| Formula | Space group | Theory | Unit cell dimension a [Å] | c [Å] | Mass density [g/cm3] | avg. NN distance r_NN [Å] |
|---|---|---|---|---|---|---|
| GeTiN2 | No. 166 | GGA-PBE | 3.056 | 16.48 | 5.550 | 2.176 |